Simulation summary

Formula	Case	Method	Remark	Result
α-cristobalite SiO2(101) with 4.9 single silanols per nm²	band of the O-H stretch of weakly hydrogen-bonded OH bonded to Si (the lower in wavenumber of 2 such; one mode per cell) at the reacting site before the step O-H* + HfCp(NMe2)3 → O-Hf(NMe2)3* + CpH, 1.6 nm² cell	r²SCAN+rVV10	not checked against measurements	infrared intensity (per cell, field normal to the surface) 18 km/mol
amorphous Si3N4 surface terminated with 4.3 NH2 and 4.3 NH groups per nm²	band of the bend of NH bonded to Hf and two Si (the lower in wavenumber of 2 such; one mode per cell) at the reacting site after the step N-H* + Hf(NMe2)4 → N-Hf(NMe2)3* + HNMe2, 1.2 nm² surface cell	DFT (PBEsol)	not checked against measurements; one small patch, and a learned potential made the glass; the product may have lower forms; rough, from few k-points	infrared intensity (per cell, summed over both in-plane directions) 7.9 km/mol
Si (001) (2×1 phase, H-capped elsewhere)	band of the symmetric Si-H stretch of SiH3 bonded to Si (one mode per cell) at the reacting site after the step Si2H6(g) → SiH3* + SiH3* (at the two atoms of one dimer (bare Si and bare C)), 2.4 nm² surface cell	DFT (PBEsol)	not checked against measurements; the product may have lower forms	infrared intensity (per cell, field normal to the surface) 6.4 km/mol